DFT results

Task: estimate the DFT-r2SCAN result for Mg1 N4 W2 (No. 58).
Answer: formation energy -0.6 eV/atom

Q: What does r2SCAN+rVV10 give for Cs1 Sc9 Te12 (No. 8) (remark: the magnetic order is undecided)?
A: The net magnetic moment is 0.1 μB/atom.

Task: estimate the r2SCAN with independent particles and HSE06's gap, at long wavelengths result for Dy3InSe6 (Pnnm) (gap: HSE06, wavelength: 589, thickness: 500).
Answer: long-wave refractive index by independent particles 2.92 and long-wave birefringence by independent particles 0.122

Task: estimate the r2SCAN+rVV10 result for CoTa2F12·2H2O (P1).
Answer: formation energy -2.6 eV/atom